Computed values

| Compound | Space group | Method | Remark | Formation energy [eV/atom] | measured |
|---|---|---|---|---|---|
| C12H4N2Se2 | P-1 | DFT-LDA | doubtful: it includes the strain energy of another functional's geometry | 0.45 | - |
| AlIn2N2As | Cm | HSE | doubtful: it includes the strain energy of another functional's geometry | -0.28 | - |
| Au2PbBaAs2 | P-3m1 | SCAN | doubtful: it includes the strain energy of another functional's geometry | -0.61 | - |
| PbPtH6 | R-3m | PET-OMat-S (machine-learned potential) | - | 0.02 | - |
| PbSn2MgTe4 | P2/m | HSE | - | -0.47 | - |
| Hf2Br5Cl | Amm2 | r²SCAN | doubtful: it includes the strain energy of another functional's geometry | -1.70 | - |
| ZrCaO3 | Cmcm | WC | doubtful: it includes the strain energy of another functional's geometry | -3.48 | ZrCaO3 (Pnma): formation enthalpy -1765.2 kJ/mol (298 K) |
| Rh8Ag | I4/mmm | DFT-LDA | doubtful: it includes the strain energy of another functional's geometry | 0.31 | - |
| Cd3Hg2Se4Te | Imm2 | r²SCAN | - | -0.51 | - |
| Sn4Au3Ni5Zr4 | P-43m | PET-OMat-S (machine-learned potential) | - | -0.40 | - |
| InLa3Te6 | R3m | BLYP | doubtful: it includes the strain energy of another functional's geometry | -1.21 | - |
| Al3Sc9O2 | P-3m1 | BEEF-vdW | doubtful: it includes the strain energy of another functional's geometry | -1.10 | - |